DFT results

When a phosphorus-for-germanium substitution (site 2 of 3) in Sn2Ge3Si7 (Pm, #6) (1 in 6) is calculated with PBEsol (remark: doubtful), the energy of substitution is 0.39 eV.

When a bismuth-for-antimony substitution in ytterbium copper antimonide (YbCuSb) (Cmc21, #36) (1 in 8) is calculated with BEEF-vdW (remark: doubtful: it includes the strain energy of another functional's geometry), the energy of substitution is 0.51 eV.